Computed values

As measured, CaGeO3 (triclinic, P-1) has a formation enthalpy of -1285.3 kJ/mol (298 K). Within HSE06, CaGeO3 [R-3c] is found to have a ΔE<sub>f</sub> of -2.29 eV/atom.
chalcopyrite MgSiN<sub>2</sub> was studied in r²SCAN, where its largest principal effective mass of holes equals 1.92 m_0, its energy separation between the highest and second-highest valence bands at the VBM k-point equals 0.66 eV, its minimum CB to CB+1 separation ΔE<sub>min</sub> around the CBM equals 0.85 eV and its minimum splitting between the top two valence bands near the VBM equals 0.19 eV.
hexagonal LiBH<sub>4</sub> [#186] was studied in r²SCAN, where its V/N equals 7.9 Å³/atom.
Within r²SCAN, Pt3AuZn4 [I4/mmm] is found to have a V/N of 14.5 Å³/atom.
Within phonons alone in r2SCAN, at 300 K, hexagonal PdAu [#187] is found to have an electron MFP at 300 K from r²SCAN of 22.0 nm.
When BaCl2Ba(OH)2 (phase not stated) is measured, the formation enthalpy is -1824.4 kJ/mol (298 K). Within r2SCAN+rVV10, Ba(OH)Cl [P63mc] is found to have a ΔE<sub>f</sub> of -2.38 eV/atom.
cubic Li<sub>4</sub>Pd<sub>7</sub>Ge<sub>6</sub> [#229] was studied in a learned potential, quasi-harmonic to first order, on a structure that the potential relaxed and DFT didn't, where its thermal expansion coefficient along the c axis at 300 K from a machine-learned potential equals 12.1 ppm/°C.
tetragonal Li<sub>3</sub>Pd<sub>4</sub>Pb [#123] was studied in PBEsol, where its ρ(300 K) for 8 nm × 8 nm wire equals 12.7 uOhm cm.
Within PBE, orthorhombic PtGaSi [#62] is found to have a calculated bandgap of 0.00 eV.
Experiment gives Na2TiO3 (A) a formation enthalpy of -1576.1 kJ/mol (298 K). monoclinic Na<sub>2</sub>TiO<sub>3</sub> [#12] was studied in HSE06, where its ΔE<sub>f</sub> equals -2.50 eV/atom.
half-Heusler ScPdSb was studied in r2SCAN+rVV10, where its density equals 7.19 g/cm3, its ΔE vs. competing phases equals -187 meV atom⁻¹ and its cohesive energy (E<sub>coh</sub>) equals 4.96 eV/atom.
Experiment gives La3S4 (I-43d) a formation enthalpy of -401 kcal/mol, or -2.48 eV/atom (298 K). Within r²SCAN, cubic La<sub>3</sub>S<sub>4</sub> [#220] is found to have a ΔE<sub>f</sub> of -2.47 eV/atom.